First-principles data

With r²SCAN+rVV10, we obtain for a slab model of the orthorhombic Pca21 HfO2 (001) surface (free-standing, 6 cation layers) (polar axis along c, uptake of 1 H2O per face per 26 Å² cell, face polarity as cut) (remark: not checked against measurements; the film left that phase as it relaxed, and what it became depends on the search; sensitive to the arrangement of H; the k-mesh can miss a band edge) a χ (P⁺ surface) of 1.97 eV.
With r²SCAN+rVV10, we obtain for a free-standing (110)-cut membrane of rutile-structured GeO2 (P42/mnm) comprising 4 cationic layers (2×1 surface unit cell, area 36 Å², HCl adsorbed on both sides, 2 on each) (remark: not checked against measurements; sensitive to the arrangement of H; the k-mesh can miss a band edge) a mean electron affinity χ of the two faces, referenced to the bulk conduction band minimum of 5.42 eV.
Calculations on a free-standing (-101) film of 8 cation layers cut from monoclinic (P21/c) Hf0.5Zr0.5O2 (Hf and Zr in alternate planes, with 1 NH3 taken up on each face per 35 Å² cell) with one-shot HSE06 on r²SCAN+rVV10 orbitals and geometries (remark: not checked against measurements; sensitive to the arrangement of H; the k-mesh can miss a band edge) yield a mean electron affinity χ of the two faces, referenced to the bulk conduction band minimum of 0.91 eV.
With HSE06 on r²SCAN+rVV10 geometries, we obtain for a freestanding (100)-oriented cubic fluorite CeO2 (Fm-3m) film 6 cation layers thick (under +2% biaxial strain, clean surfaces) (remark: not checked against measurements; the k-mesh can miss a band edge) a mean electron affinity χ of the two faces, referenced to the bulk conduction band minimum of 4.83 eV.
With r²SCAN+rVV10, we obtain for a slab model of the orthorhombic Pca21 ZrO2 (010) surface (free-standing, 2 cation layers) (bulk polarization along c, pristine surfaces) (remark: not checked against measurements; it may have no barrier to the lower form; only metastable; the k-mesh can miss a band edge) a mean electron affinity χ of the two faces, referenced to the bulk conduction band minimum of 2.79 eV.